Computed values

According to PBEsol on HSE06 geometries, a Tc-for-Zn substitution in zinc oxide (charge +1, spin 2, about Cs symmetry, nucleus: Zn with 4 O at 1.95 to 1.96 Å, 3.41 Å from the atom with the most spin, mean of 2 alike) (remark: the isotropic part lacks core polarization) has an isotropic hyperfine coupling constant of ⁶⁷Zn of 5.89 MHz and an axial component (A∥ − A_iso)/2 of the ⁶⁷Zn hyperfine tensor of 0.29 MHz.